Simulation summary

Within DD-PBE0 on HSE06 geometries, Cr incorporated on the Hf sublattice in monoclinic hafnium oxide [P2$_1$/c] (charge 0, spin 1, about C1 symmetry, nucleus: O with 1 Cr at 2.06 Å and 3 Hf at 2.17 to 2.26 Å, 2.06 Å from the atom with the most spin) is found to have an isotropic ¹⁷O hyperfine constant A$_{iso}$ of 1.14 MHz, an anisotropic ¹⁷O hyperfine coupling constant b (A∥ = a + 2b) of 2.16 MHz, a C$_Q$(¹⁷O) of -2.08 MHz and a Voronoi spin population of the atom of -0.013 electrons.